Simulation summary

crystal; symmetry; system; theory; remark; density of states within about 0.2 eV of the Fermi level [states/eV per atom]
TaMo2CrN4; P3m1; at 3 GPa; DFT-PBEsol; doubtful; 0.392